Computed values

Task: estimate the DFT (r2SCAN) result for LiYBiSb (P4/nmm) (no spin).
Answer: formation energy -0.84 eV/atom

Q: What does rev-vdW-DF2 give for Si₃I₆Cl₂ (No. 5)?
A: The formation energy is -0.35 eV/atom.

Q: What does DFT-PBE give for CrFe (No. 123)?
A: The formation energy is 0.12 eV/atom.

Q: What does DFT (r2SCAN) give for K₂NaNbO₂(O₂)₂ (No. 4)?
A: The formation energy is -1.84 eV/atom.

Task: estimate the DFT (r2SCAN) result for Co₂OsPd₂ (No. 194).
Answer: formation energy 0.09 eV/atom

Task: estimate the r2SCAN+rVV10 result for AgScTe₂ (No. 156).
Answer: formation energy -0.88 eV/atom

Task: estimate the DFT (r2SCAN) result for MgMnAlH₆ (No. 129).
Answer: formation energy -0.18 eV/atom

Task: estimate the r2SCAN+U result for Cr2NbO6 (P21).
Answer: formation energy -2.52 eV/atom